Relaxed structures from a DFT study of interstitial F at the 1/2⟨111⟩ 71° mixed dislocation in Ta (Im-3m)

They can include metastable forms and reference structures, such as a clean host or a free molecule. Learned potentials proposed many of the starting structures, and made any amorphous part.

The defect in the dipole's cell (FTa414), relaxed in PBEsol with the first 216 atoms held:
415
Lattice="30.8487 0 -0.4737 1.2608 27.9065 0.4453 0 0 8.5265" pbc="T T T"
Ta 18.21 3.347 -0.18
Ta 30.353 10.195 -0.191
Ta 22.396 5.496 -0.124
Ta 30.56 5.538 -0.113
Ta 26.447 7.771 -0.126
Ta 18.468 7.927 -0.065
Ta 22.48 10.155 -0.084
Ta 14.782 10.532 0.032
Ta 18.66 12.712 -0.027
Ta 14.874 15.332 0.028
Ta 7.152 10.682 0.148
Ta 10.999 13.112 0.087
Ta 7.092 15.407 0.147
Ta 3.541 8.005 0.234
Ta 10.897 8.396 0.165
Ta 3.28 12.8 0.208
Ta 4.018 3.467 0.433
Ta 8.194 5.916 0.442
Ta 8.321 1.388 0.553
Ta 12.544 3.618 0.685
Ta 16.938 5.655 0.817
Ta 29.119 7.811 0.797
Ta 25.105 10.104 0.831
Ta 21.11 7.844 0.857
Ta 17.312 10.373 0.935
Ta 17.432 15.199 0.94
Ta 13.34 8.198 1.018
Ta 13.573 13.009 0.996
Ta 13.613 17.757 0.997
Ta 9.647 20.142 1.04
Ta 13.698 22.417 1.038
Ta 9.606 24.735 1.019
Ta 6.077 8.172 1.098
Ta 9.707 10.812 1.052
Ta 5.829 12.969 1.112
Ta 9.69 15.467 1.05
Ta 13.751 26.983 1.077
Ta 2.086 10.318 1.183
Ta 2.459 5.63 1.303
Ta 6.875 3.611 1.431
Ta 11.108 1.388 1.567
Ta 15.388 3.482 1.689
Ta 11.217 5.923 1.664
Ta 27.736 10.117 1.745
Ta 27.831 5.48 1.782
Ta 19.676 5.563 1.765
Ta 23.771 7.785 1.788
Ta 19.88 10.25 1.843
Ta 15.867 8.04 1.885
Ta 8.526 8.387 1.937
Ta 16.119 12.861 1.906
Ta 8.203 26.988 1.936
Ta 12.26 10.707 1.957
Ta 8.401 13.1 2.016
Ta 12.291 15.434 1.957
Ta 8.356 17.796 2.011
Ta 12.322 20.127 1.968
Ta 8.263 22.433 1.974
Ta 12.353 24.729 1.994
Ta 4.626 10.489 2.079
Ta 0.925 7.888 2.187
Ta 5.258 5.752 2.266
Ta 5.515 1.293 2.397
Ta 9.711 3.66 2.478
Ta 13.907 1.295 2.568
Ta 18.21 3.347 2.662
Ta 22.396 5.496 2.718
Ta 30.56 5.538 2.73
Ta 14.147 5.773 2.69
Ta 26.447 7.771 2.716
Ta 30.353 10.195 2.651
Ta 18.468 7.927 2.778
Ta 22.48 10.155 2.758
Ta 18.66 12.712 2.816
Ta 14.782 10.532 2.874
Ta 10.998 13.112 2.929
Ta 14.874 15.332 2.871
Ta 10.988 17.809 2.925
Ta 14.983 20.069 2.899
Ta 10.982 22.448 2.926
Ta 10.978 27.022 2.926
Ta 10.897 8.396 3.007
Ta 7.152 10.682 2.99
Ta 7.092 15.407 2.989
Ta 6.974 20.103 2.959
Ta 15.106 24.668 2.965
Ta 3.541 8.005 3.076
Ta 3.28 12.8 3.051
Ta 4.018 3.467 3.275
Ta 8.194 5.916 3.284
Ta 8.321 1.388 3.396
Ta 12.544 3.618 3.527
Ta 29.119 7.81 3.639
Ta 16.938 5.655 3.659
Ta 21.11 7.844 3.699
Ta 25.105 10.104 3.673
Ta 17.312 10.373 3.777
Ta 13.573 13.009 3.838
Ta 17.432 15.2 3.783
Ta 13.613 17.757 3.839
Ta 6.078 8.172 3.94
Ta 13.341 8.199 3.86
Ta 9.707 10.812 3.894
Ta 9.69 15.466 3.893
Ta 9.647 20.142 3.882
Ta 13.698 22.417 3.88
Ta 9.606 24.735 3.861
Ta 13.751 26.983 3.919
Ta 2.086 10.318 4.026
Ta 5.829 12.969 3.954
Ta 2.459 5.63 4.145
Ta 6.875 3.611 4.273
Ta 11.108 1.388 4.409
Ta 15.388 3.482 4.531
Ta 11.216 5.923 4.506
Ta 27.831 5.48 4.624
Ta 19.676 5.563 4.607
Ta 23.771 7.785 4.63
Ta 27.736 10.117 4.587
Ta 15.867 8.04 4.727
Ta 19.88 10.25 4.685
Ta 16.119 12.861 4.748
Ta 8.527 8.387 4.779
Ta 12.26 10.707 4.799
Ta 12.291 15.434 4.799
Ta 12.322 20.127 4.81
Ta 8.263 22.433 4.816
Ta 12.353 24.729 4.836
Ta 8.203 26.988 4.778
Ta 4.626 10.489 4.921
Ta 8.401 13.1 4.858
Ta 8.356 17.796 4.853
Ta 0.925 7.888 5.029
Ta 5.258 5.752 5.108
Ta 5.515 1.293 5.239
Ta 9.711 3.66 5.32
Ta 13.907 1.295 5.41
Ta 18.21 3.347 5.504
Ta 14.147 5.773 5.532
Ta 30.353 10.195 5.493
Ta 22.396 5.496 5.561
Ta 30.56 5.538 5.572
Ta 26.447 7.771 5.558
Ta 18.468 7.927 5.62
Ta 22.48 10.155 5.601
Ta 14.782 10.532 5.716
Ta 18.66 12.712 5.658
Ta 14.874 15.332 5.713
Ta 14.984 20.069 5.741
Ta 10.897 8.396 5.849
Ta 7.152 10.682 5.833
Ta 10.999 13.113 5.771
Ta 7.092 15.407 5.831
Ta 10.988 17.809 5.767
Ta 6.974 20.103 5.801
Ta 10.982 22.448 5.768
Ta 15.106 24.668 5.807
Ta 10.978 27.022 5.768
Ta 3.541 8.005 5.918
Ta 3.28 12.8 5.893
Ta 4.018 3.467 6.117
Ta 8.194 5.916 6.127
Ta 8.321 1.388 6.238
Ta 12.544 3.618 6.369
Ta 16.938 5.655 6.501
Ta 21.11 7.843 6.541
Ta 29.119 7.811 6.482
Ta 25.105 10.104 6.515
Ta 17.312 10.373 6.619
Ta 17.432 15.199 6.625
Ta 13.341 8.198 6.702
Ta 9.707 10.812 6.736
Ta 13.573 13.009 6.68
Ta 9.69 15.467 6.735
Ta 13.613 17.757 6.681
Ta 9.647 20.142 6.724
Ta 13.698 22.417 6.722
Ta 9.606 24.735 6.703
Ta 6.077 8.172 6.782
Ta 5.829 12.969 6.796
Ta 13.751 26.983 6.761
Ta 2.086 10.318 6.868
Ta 2.459 5.63 6.987
Ta 6.875 3.611 7.115
Ta 11.108 1.388 7.251
Ta 11.217 5.923 7.347
Ta 15.388 3.482 7.373
Ta 19.676 5.563 7.45
Ta 27.736 10.117 7.43
Ta 27.831 5.48 7.467
Ta 23.771 7.785 7.473
Ta 19.88 10.25 7.527
Ta 15.867 8.04 7.57
Ta 8.527 8.387 7.621
Ta 12.26 10.707 7.641
Ta 16.119 12.861 7.591
Ta 12.291 15.434 7.642
Ta 8.203 26.988 7.62
Ta 8.401 13.1 7.7
Ta 8.356 17.796 7.695
Ta 12.322 20.127 7.653
Ta 8.263 22.433 7.659
Ta 12.353 24.729 7.678
Ta 4.626 10.49 7.763
Ta 0.925 7.888 7.871
Ta 5.258 5.752 7.95
Ta 5.515 1.293 8.081
Ta 9.712 3.66 8.162
Ta 13.907 1.295 8.252
Ta 14.147 5.772 8.374
Ta 10.988 17.809 8.61
Ta 6.974 20.103 8.643
Ta 14.983 20.069 8.584
Ta 10.982 22.448 8.611
Ta 15.106 24.668 8.65
Ta 10.978 27.022 8.611
Ta 22.349 0.923 -0.157
Ta 30.263 14.941 -0.21
Ta 26.486 3.178 -0.102
Ta 26.402 12.441 -0.14
Ta 22.517 14.895 -0.081
Ta 30.696 1.031 -0.035
Ta 19.117 22.266 0.099
Ta 23.545 24.275 0.243
Ta 19.352 26.764 0.209
Ta 28.282 21.968 0.394
Ta 27.78 26.537 0.371
Ta 16.73 1.167 0.713
Ta 28.943 17.215 0.744
Ta 25.169 19.458 0.747
Ta 25.115 0.892 0.838
Ta 20.989 3.244 0.794
Ta 25.111 5.464 0.831
Ta 29.002 12.502 0.762
Ta 25.091 14.785 0.825
Ta 29.243 3.233 0.866
Ta 21.216 12.577 0.886
Ta 21.301 17.372 0.888
Ta 17.609 19.979 0.983
Ta 5.548 22.374 1.028
Ta 1.286 24.475 0.955
Ta 5.417 26.9 0.953
Ta 5.742 17.715 1.099
Ta 1.726 19.908 1.129
Ta 21.817 22.14 1.051
Ta 17.865 24.579 1.098
Ta 1.963 15.113 1.171
Ta 22.186 26.616 1.199
Ta 26.398 24.27 1.282
Ta 2.684 1.168 1.416
Ta 30.6 26.637 1.364
Ta 30.951 22.174 1.499
Ta 19.555 1.029 1.695
Ta 27.692 14.8 1.73
Ta 31.469 17.425 1.662
F 26.636 22.106 1.749
Ta 27.884 0.925 1.831
Ta 23.739 3.182 1.767
Ta 23.8 12.472 1.8
Ta 23.821 17.19 1.805
Ta 27.58 19.427 1.797
Ta 19.969 15.044 1.853
Ta 16.208 17.658 1.916
Ta 20.192 19.865 1.888
Ta 4.089 24.599 1.926
Ta 4.33 20.017 2.035
Ta 16.406 22.35 1.99
Ta 0.73 12.634 2.144
Ta 4.515 15.274 2.077
Ta 24.461 21.952 2.083
Ta 20.661 24.454 2.079
Ta 16.535 26.891 2.066
Ta 24.989 26.522 2.203
Ta 1.183 3.335 2.306
Ta 29.296 24.337 2.337
Ta 30.265 14.941 2.635
Ta 30.018 19.764 2.609
Ta 22.347 0.921 2.683
Ta 26.484 3.178 2.74
Ta 26.404 12.441 2.703
Ta 26.385 17.077 2.695
Ta 30.693 1.031 2.808
Ta 22.516 14.896 2.763
Ta 18.772 17.534 2.829
Ta 22.702 19.691 2.77
Ta 2.594 26.778 2.819
Ta 2.827 22.292 2.923
Ta 19.118 22.264 2.947
Ta 6.857 24.685 2.895
Ta 3.159 17.59 3.034
Ta 23.518 24.302 3.103
Ta 19.352 26.761 3.051
Ta 27.765 26.516 3.206
Ta 28.157 22.026 3.408
Ta 16.729 1.166 3.556
Ta 20.989 3.243 3.634
Ta 29.003 12.504 3.605
Ta 28.943 17.237 3.593
Ta 25.163 19.486 3.579
Ta 25.117 0.883 3.678
Ta 29.24 3.232 3.708
Ta 25.11 5.464 3.674
Ta 21.218 12.577 3.729
Ta 25.094 14.788 3.669
Ta 21.304 17.373 3.736
Ta 17.611 19.981 3.828
Ta 1.277 24.481 3.801
Ta 5.416 26.902 3.796
Ta 5.74 17.716 3.943
Ta 21.885 22.143 3.908
Ta 5.547 22.375 3.87
Ta 17.861 24.577 3.939
Ta 1.962 15.115 4.012
Ta 1.709 19.907 3.97
Ta 22.182 26.618 4.047
Ta 26.38 24.264 4.189
Ta 30.589 26.637 4.208
Ta 2.682 1.165 4.259
Ta 30.917 22.18 4.345
Ta 19.553 1.033 4.539
Ta 31.462 17.428 4.501
Ta 23.74 3.18 4.609
Ta 23.801 12.473 4.642
Ta 27.692 14.808 4.575
Ta 23.828 17.196 4.65
Ta 27.54 19.548 4.625
Ta 27.887 0.928 4.671
Ta 19.973 15.047 4.695
Ta 20.209 19.867 4.734
Ta 16.21 17.658 4.759
Ta 16.41 22.35 4.833
Ta 4.085 24.597 4.769
Ta 4.513 15.276 4.921
Ta 4.324 20.021 4.877
Ta 24.839 21.979 4.932
Ta 20.674 24.443 4.919
Ta 16.535 26.891 4.909
Ta 0.729 12.638 4.987
Ta 1.183 3.334 5.148
Ta 24.985 26.521 5.051
Ta 29.256 24.314 5.178
Ta 30.005 19.76 5.445
Ta 22.345 0.925 5.529
Ta 26.403 12.444 5.545
Ta 30.26 14.95 5.474
Ta 26.387 17.098 5.535
Ta 30.694 1.031 5.65
Ta 26.486 3.177 5.581
Ta 22.52 14.899 5.606
Ta 22.744 19.721 5.617
Ta 18.777 17.537 5.671
Ta 6.855 24.685 5.736
Ta 2.586 26.773 5.662
Ta 2.815 22.289 5.768
Ta 19.13 22.26 5.781
Ta 3.155 17.595 5.876
Ta 23.534 24.285 5.93
Ta 19.358 26.759 5.894
Ta 27.773 26.522 6.057
Ta 27.955 22.007 6.164
Ta 16.731 1.165 6.397
Ta 29.002 12.505 6.446
Ta 28.936 17.238 6.431
Ta 25.197 19.489 6.428
Ta 25.115 0.88 6.521
Ta 20.99 3.242 6.477
Ta 25.111 5.464 6.516
Ta 25.094 14.792 6.508
Ta 29.243 3.232 6.552
Ta 21.217 12.578 6.57
Ta 21.307 17.376 6.575
Ta 1.272 24.469 6.638
Ta 5.415 26.9 6.638
Ta 17.617 19.983 6.667
Ta 21.881 22.15 6.743
Ta 5.545 22.375 6.711
Ta 5.74 17.715 6.784
Ta 1.708 19.907 6.811
Ta 17.867 24.575 6.78
Ta 1.961 15.113 6.855
Ta 22.193 26.618 6.889
Ta 26.391 24.225 6.997
Ta 30.596 26.631 7.047
Ta 2.683 1.165 7.1
Ta 30.907 22.175 7.18
Ta 31.462 17.427 7.339
Ta 19.556 1.029 7.381
Ta 27.69 14.806 7.414
Ta 27.887 0.923 7.51
Ta 23.741 3.18 7.45
Ta 23.801 12.475 7.484
Ta 19.972 15.049 7.538
Ta 23.821 17.195 7.485
Ta 27.559 19.53 7.51
Ta 16.21 17.659 7.599
Ta 20.213 19.869 7.573
Ta 4.09 24.596 7.612
Ta 4.327 20.02 7.717
Ta 24.706 21.956 7.692
Ta 16.407 22.349 7.675
Ta 0.729 12.635 7.828
Ta 4.514 15.276 7.762
Ta 20.68 24.455 7.759
Ta 16.535 26.892 7.75
Ta 25.004 26.504 7.901
Ta 1.183 3.333 7.991
Ta 29.281 24.329 8.012
Ta 30.048 19.726 8.288
Ta 26.381 17.087 8.38
Ta 18.774 17.534 8.512
Ta 22.734 19.721 8.455
Ta 2.593 26.773 8.503
Ta 2.827 22.289 8.607
Ta 6.859 24.685 8.579
Ta 3.159 17.592 8.719

The defect in the dipole's cell (FTa414), relaxed in PBEsol with the first 219 atoms held:
415
Lattice="30.8487 0 -0.4737 1.2608 27.9065 0.4453 0 0 8.5265" pbc="T T T"
Ta 30.353 10.195 -0.191
Ta 30.56 5.538 -0.113
Ta 26.447 7.771 -0.126
Ta 18.468 7.927 -0.065
Ta 22.48 10.155 -0.084
Ta 14.782 10.532 0.032
Ta 7.152 10.682 0.148
Ta 10.999 13.112 0.087
Ta 7.092 15.407 0.147
Ta 3.541 8.005 0.234
Ta 10.897 8.396 0.165
Ta 3.28 12.8 0.208
Ta 4.018 3.467 0.433
Ta 8.194 5.916 0.442
Ta 8.321 1.388 0.553
Ta 12.544 3.618 0.685
Ta 25.112 5.465 0.83
Ta 16.938 5.655 0.817
Ta 29.119 7.811 0.797
Ta 25.105 10.104 0.831
Ta 29.246 3.231 0.864
Ta 21.11 7.844 0.857
Ta 17.312 10.373 0.935
Ta 13.34 8.198 1.018
Ta 13.573 13.009 0.996
Ta 9.647 20.142 1.04
Ta 5.534 22.376 1.026
Ta 9.606 24.735 1.019
Ta 5.402 26.893 0.951
Ta 6.077 8.172 1.098
Ta 9.707 10.812 1.052
Ta 5.829 12.969 1.112
Ta 9.69 15.467 1.05
Ta 5.74 17.719 1.105
Ta 2.086 10.318 1.183
Ta 1.963 15.114 1.179
Ta 2.459 5.63 1.303
Ta 2.677 1.157 1.415
Ta 6.875 3.611 1.431
Ta 11.108 1.388 1.567
Ta 15.388 3.482 1.689
Ta 11.217 5.923 1.664
Ta 27.736 10.117 1.745
Ta 27.831 5.48 1.782
Ta 19.676 5.563 1.765
Ta 23.771 7.785 1.788
Ta 19.88 10.25 1.843
Ta 15.867 8.04 1.885
Ta 8.526 8.387 1.937
Ta 16.119 12.861 1.906
Ta 4.061 24.584 1.924
Ta 8.203 26.988 1.936
Ta 12.26 10.707 1.957
Ta 8.401 13.1 2.016
Ta 12.291 15.434 1.957
Ta 8.356 17.796 2.011
Ta 4.319 20.026 2.043
Ta 8.263 22.433 1.974
Ta 4.626 10.489 2.079
Ta 0.728 12.636 2.148
Ta 4.515 15.278 2.082
Ta 0.925 7.888 2.187
Ta 1.184 3.33 2.306
Ta 5.258 5.752 2.266
Ta 5.515 1.293 2.397
Ta 9.711 3.66 2.478
Ta 30.56 5.538 2.73
Ta 14.147 5.773 2.69
Ta 26.447 7.771 2.716
Ta 30.353 10.195 2.651
Ta 18.468 7.927 2.778
Ta 22.48 10.155 2.758
Ta 14.782 10.532 2.874
Ta 10.998 13.112 2.929
Ta 10.988 17.809 2.925
Ta 10.982 22.448 2.926
Ta 6.848 24.683 2.892
Ta 10.978 27.022 2.926
Ta 10.897 8.396 3.007
Ta 7.152 10.682 2.99
Ta 7.092 15.407 2.989
Ta 3.157 17.596 3.046
Ta 6.974 20.103 2.959
Ta 3.541 8.005 3.076
Ta 3.28 12.8 3.051
Ta 4.018 3.467 3.275
Ta 8.194 5.916 3.284
Ta 8.321 1.388 3.396
Ta 12.544 3.618 3.527
Ta 29.119 7.81 3.639
Ta 29.246 3.231 3.706
Ta 25.112 5.465 3.672
Ta 16.938 5.655 3.659
Ta 21.11 7.844 3.699
Ta 25.105 10.104 3.673
Ta 17.312 10.373 3.777
Ta 13.573 13.009 3.838
Ta 5.402 26.893 3.793
Ta 6.078 8.172 3.94
Ta 13.341 8.199 3.86
Ta 9.707 10.812 3.894
Ta 9.69 15.466 3.893
Ta 5.74 17.719 3.947
Ta 9.647 20.142 3.882
Ta 5.534 22.376 3.869
Ta 9.606 24.735 3.861
Ta 2.086 10.318 4.026
Ta 5.829 12.969 3.954
Ta 1.963 15.114 4.021
Ta 2.459 5.63 4.145
Ta 2.677 1.157 4.257
Ta 6.875 3.611 4.273
Ta 11.108 1.388 4.409
Ta 15.388 3.482 4.531
Ta 11.216 5.923 4.506
Ta 27.831 5.48 4.624
Ta 19.676 5.563 4.607
Ta 23.771 7.785 4.63
Ta 27.736 10.117 4.587
Ta 15.867 8.04 4.727
Ta 19.88 10.25 4.685
Ta 16.119 12.861 4.748
Ta 8.527 8.387 4.779
Ta 12.26 10.707 4.799
Ta 12.291 15.434 4.799
Ta 8.263 22.433 4.816
Ta 4.061 24.584 4.767
Ta 8.203 26.988 4.778
Ta 4.626 10.489 4.921
Ta 8.401 13.1 4.858
Ta 4.515 15.278 4.924
Ta 8.356 17.796 4.853
Ta 4.319 20.026 4.885
Ta 0.925 7.888 5.029
Ta 0.728 12.636 4.99
Ta 1.184 3.33 5.148
Ta 5.258 5.752 5.108
Ta 5.515 1.293 5.239
Ta 9.711 3.66 5.32
Ta 14.147 5.773 5.532
Ta 30.353 10.195 5.493
Ta 30.56 5.538 5.572
Ta 26.447 7.771 5.558
Ta 18.468 7.927 5.62
Ta 22.48 10.155 5.601
Ta 14.782 10.532 5.716
Ta 6.848 24.683 5.734
Ta 10.897 8.396 5.849
Ta 7.152 10.682 5.833
Ta 10.999 13.113 5.771
Ta 7.092 15.407 5.831
Ta 10.988 17.809 5.767
Ta 6.974 20.103 5.801
Ta 10.982 22.448 5.768
Ta 10.978 27.022 5.768
Ta 3.541 8.005 5.918
Ta 3.28 12.8 5.893
Ta 3.157 17.596 5.889
Ta 4.018 3.467 6.117
Ta 8.194 5.916 6.127
Ta 8.321 1.388 6.238
Ta 12.544 3.618 6.369
Ta 29.246 3.231 6.548
Ta 25.112 5.465 6.514
Ta 16.938 5.655 6.501
Ta 21.11 7.843 6.541
Ta 29.119 7.811 6.482
Ta 25.105 10.104 6.515
Ta 17.312 10.373 6.619
Ta 5.402 26.893 6.635
Ta 13.341 8.198 6.702
Ta 9.707 10.812 6.736
Ta 13.573 13.009 6.68
Ta 9.69 15.467 6.735
Ta 9.647 20.142 6.724
Ta 5.534 22.376 6.711
Ta 9.606 24.735 6.703
Ta 6.077 8.172 6.782
Ta 5.829 12.969 6.796
Ta 5.74 17.719 6.789
Ta 2.086 10.318 6.868
Ta 1.963 15.114 6.864
Ta 2.459 5.63 6.987
Ta 2.677 1.157 7.099
Ta 6.875 3.611 7.115
Ta 11.108 1.388 7.251
Ta 11.217 5.923 7.347
Ta 15.388 3.482 7.373
Ta 19.676 5.563 7.45
Ta 27.736 10.117 7.43
Ta 27.831 5.48 7.467
Ta 23.771 7.785 7.473
Ta 19.88 10.25 7.527
Ta 15.867 8.04 7.57
Ta 8.527 8.387 7.621
Ta 12.26 10.707 7.641
Ta 16.119 12.861 7.591
Ta 12.291 15.434 7.642
Ta 4.061 24.584 7.609
Ta 8.203 26.988 7.62
Ta 8.401 13.1 7.7
Ta 8.356 17.796 7.695
Ta 4.319 20.026 7.727
Ta 8.263 22.433 7.659
Ta 4.626 10.49 7.763
Ta 0.728 12.636 7.832
Ta 4.515 15.278 7.767
Ta 0.925 7.888 7.871
Ta 1.184 3.33 7.99
Ta 5.258 5.752 7.95
Ta 5.515 1.293 8.081
Ta 9.712 3.66 8.162
Ta 14.147 5.772 8.374
Ta 10.988 17.809 8.61
Ta 6.974 20.103 8.643
Ta 10.982 22.448 8.611
Ta 6.848 24.683 8.577
Ta 10.978 27.022 8.611
Ta 3.157 17.596 8.731
Ta 22.346 0.928 -0.159
Ta 18.212 3.347 -0.179
Ta 30.263 14.95 -0.201
Ta 26.486 3.18 -0.104
Ta 22.396 5.495 -0.122
Ta 26.406 12.446 -0.139
Ta 22.512 14.876 -0.078
Ta 30.696 1.031 -0.036
Ta 18.656 12.706 -0.024
Ta 14.869 15.329 0.031
Ta 19.088 22.259 0.099
Ta 19.365 26.753 0.207
Ta 23.557 24.3 0.259
Ta 27.779 26.533 0.369
Ta 28.124 22.029 0.516
Ta 16.734 1.164 0.71
Ta 25.11 0.888 0.835
Ta 20.988 3.242 0.792
Ta 29.003 12.51 0.766
Ta 25.098 14.791 0.827
Ta 28.932 17.249 0.759
Ta 25.125 19.446 0.798
Ta 21.215 12.569 0.89
Ta 17.423 15.192 0.943
Ta 21.282 17.339 0.89
Ta 13.606 17.755 1
Ta 17.593 19.982 0.985
Ta 13.688 22.419 1.037
Ta 1.261 24.468 0.958
Ta 1.703 19.905 1.143
Ta 17.858 24.579 1.1
Ta 13.745 26.987 1.078
Ta 21.709 22.112 1.219
Ta 22.199 26.609 1.188
Ta 26.413 24.23 1.301
Ta 30.601 26.643 1.365
Ta 30.891 22.174 1.498
Ta 19.559 1.022 1.692
Ta 27.693 14.818 1.737
Ta 31.459 17.43 1.669
Ta 27.886 0.931 1.824
Ta 23.739 3.181 1.765
Ta 23.804 12.471 1.799
Ta 23.813 17.167 1.798
Ta 27.518 19.568 1.782
Ta 19.965 15.038 1.856
Ta 16.2 17.659 1.915
Ta 20.176 19.837 1.896
Ta 12.315 20.127 1.968
Ta 16.393 22.356 1.995
Ta 12.347 24.732 1.994
Ta 20.671 24.457 2.092
Ta 16.536 26.893 2.067
Ta 24.975 26.506 2.183
Ta 25.108 21.95 2.271
Ta 29.266 24.336 2.341
Ta 13.905 1.298 2.569
Ta 30.262 14.952 2.639
Ta 29.99 19.757 2.623
Ta 22.345 0.92 2.683
Ta 26.485 3.179 2.739
Ta 18.213 3.346 2.662
Ta 22.396 5.495 2.72
Ta 26.406 12.447 2.704
Ta 26.388 17.109 2.693
Ta 22.737 19.687 2.713
Ta 30.694 1.028 2.806
Ta 18.657 12.707 2.818
Ta 22.518 14.881 2.764
Ta 18.765 17.532 2.83
Ta 2.582 26.767 2.82
Ta 14.87 15.33 2.872
Ta 14.968 20.068 2.901
Ta 2.799 22.281 2.93
Ta 19.124 22.257 2.943
Ta 15.094 24.677 2.967
Ta 23.554 24.262 3.076
Ta 19.361 26.754 3.052
Ta 27.77 26.532 3.204
Ta 27.998 22.024 3.346
Ta 16.735 1.165 3.553
Ta 20.989 3.242 3.635
Ta 29.003 12.51 3.608
Ta 28.936 17.244 3.598
Ta 25.158 19.471 3.64
Ta 25.114 0.889 3.675
Ta 21.217 12.571 3.732
Ta 25.1 14.793 3.671
Ta 21.299 17.361 3.732
Ta 17.425 15.193 3.785
Ta 13.606 17.755 3.842
Ta 17.604 19.979 3.827
Ta 1.257 24.462 3.803
Ta 21.936 22.122 3.943
Ta 13.692 22.42 3.88
Ta 17.87 24.577 3.945
Ta 13.746 26.987 3.92
Ta 1.697 19.907 3.983
Ta 22.197 26.605 4.029
Ta 26.408 24.242 4.137
Ta 30.589 26.633 4.206
Ta 30.872 22.169 4.341
Ta 19.559 1.025 4.534
Ta 31.46 17.428 4.51
Ta 23.74 3.182 4.606
Ta 23.804 12.473 4.641
Ta 27.693 14.82 4.579
Ta 23.827 17.17 4.645
Ta 27.554 19.54 4.641
Ta 27.89 0.934 4.666
Ta 19.966 15.04 4.697
Ta 20.195 19.863 4.733
Ta 16.203 17.66 4.759
Ta 12.317 20.127 4.811
Ta 16.404 22.356 4.832
Ta 12.351 24.732 4.837
Ta 20.699 24.428 4.924
Ta 16.54 26.893 4.91
Ta 24.905 21.99 5.012
Ta 24.991 26.52 5.031
Ta 29.267 24.32 5.181
Ta 13.907 1.298 5.411
Ta 22.344 0.92 5.525
Ta 18.214 3.346 5.504
Ta 26.407 12.446 5.545
Ta 30.263 14.95 5.483
Ta 26.383 17.107 5.535
Ta 30.015 19.745 5.47
Ta 30.696 1.029 5.646
Ta 26.486 3.18 5.582
Ta 22.396 5.495 5.561
Ta 22.514 14.884 5.604
Ta 22.717 19.669 5.558
Ta 18.658 12.71 5.66
Ta 14.87 15.329 5.714
Ta 18.763 17.527 5.668
Ta 14.971 20.069 5.742
Ta 2.581 26.766 5.661
Ta 2.797 22.28 5.77
Ta 19.112 22.26 5.78
Ta 15.099 24.676 5.808
Ta 23.573 24.307 5.895
Ta 19.368 26.756 5.892
Ta 27.786 26.539 6.044
Ta 28.029 22.008 6.18
Ta 16.736 1.163 6.395
Ta 28.933 17.242 6.438
Ta 25.112 0.887 6.52
Ta 20.99 3.241 6.477
Ta 29.002 12.51 6.451
Ta 25.097 14.791 6.511
Ta 25.152 19.5 6.468
Ta 21.217 12.57 6.573
Ta 17.423 15.194 6.627
Ta 21.29 17.355 6.578
Ta 1.264 24.462 6.643
Ta 13.606 17.755 6.683
Ta 17.6 19.979 6.668
Ta 21.832 22.136 6.69
Ta 13.689 22.419 6.722
Ta 1.707 19.904 6.826
Ta 17.87 24.582 6.783
Ta 13.746 26.988 6.761
Ta 22.202 26.599 6.883
Ta 26.447 24.27 6.967
Ta 30.602 26.639 7.048
Ta 30.895 22.171 7.18
Ta 19.562 1.023 7.375
Ta 23.741 3.182 7.449
Ta 27.694 14.818 7.421
Ta 31.46 17.428 7.353
Ta 27.888 0.93 7.509
Ta 23.803 12.47 7.484
Ta 19.96 15.034 7.536
Ta 23.814 17.159 7.486
Ta 27.544 19.543 7.481
Ta 16.197 17.658 7.601
Ta 20.186 19.866 7.57
Ta 12.315 20.127 7.652
Ta 16.394 22.357 7.68
Ta 12.349 24.732 7.678
Ta 20.681 24.44 7.762
Ta 16.536 26.895 7.752
Ta 25.471 21.941 7.868
Ta 24.982 26.518 7.884
Ta 29.296 24.34 8.022
Ta 13.905 1.299 8.253
Ta 30.013 19.748 8.312
F 23.322 22.071 8.332
Ta 26.382 17.106 8.375
Ta 22.679 19.591 8.409
Ta 18.755 17.526 8.509
Ta 2.582 26.767 8.503
Ta 14.967 20.067 8.584
Ta 2.802 22.282 8.614
Ta 15.094 24.679 8.651
